First-principles data

Compound	Space group	System	Functional	Remark	Result
gaseous RuOF4	-	name: tetrafluorooxoruthenium	ωB97M-V//ωB97X-D3(BJ)	a ground state's spin is unsure	Ru 4d character of the excess-electron orbital in the relaxed anion 51 %; O 2p character of the excess-electron orbital in the relaxed anion 31 %; F 2p character of the excess-electron orbital in the relaxed anion 16 %; √⟨r²⟩ of the excess-electron orbital at the anion's equilibrium structure 1.4 Å
bixbyite indium oxide	Ia-3	F_i, charge 0, spin 1/2, about C1 symmetry, nucleus: O with 4 In at 2.14 to 2.23 Å, 2.67 Å from the atom with the most spin	r2SCAN on HSE06 geometries	-	¹⁷O C_Q 0.56 MHz; Voronoi spin population of the atom 0.084 electrons
gaseous ZnH(CF3)	-	name: hydrido(trifluoromethyl)zinc	ωB97M-V without VV10//ωB97X-D3(BJ)	-	net dipole moment 2.39 D
polar dissociation of an isolated NbI4 molecule to NbI3⁺ and I⁻ by electron impact	-	-	ωB97M-V//ωB97X-D3(BJ)	not checked against measurements	0 K thermochemical threshold energy 7.33 eV